An F atom (bonded to Al of the surface) of reacted SF4 (split into F2OS (with O from the slab, with no bond to the surface), HF (with H from the slab, with no bond to the surface) and F (on Al)) on amorphous Al2O3 with 7.2 OH per nm² (coverage 0.90 per nm²) was studied in PBEsol ΔSCF on r2SCAN+rVV10 geometries (remark: not checked against measurements; one small patch, and a learned potential made the glass; the surface is metastable, as it has a lower form; other products may be lower), where its F 1s BE shift from the 4-atom average of F bonded to S in gas-phase SF4 equals -3.93 eV.